First-principles data

We ran DFT-HSE06 on a C atom (bonded to 4 Si at 1.79 to 1.86 Å; 2.7 Å from the defect's centre; 1.6 Å into the 4H-SiC from the interface at the Si face (0001) of 4H-SiC) at interstitial H (charge 0; spin moment 1 μB; 1.1 Å into the amorphous SiO2 from the interface at the Si face (0001) of 4H-SiC) in a stack of nitrided SiO2 on the polar faces of 4H-SiC (remark: one small model of the interface) and found that its carbon partial atomic charge (IAO scheme, ground state) is -1.09 e.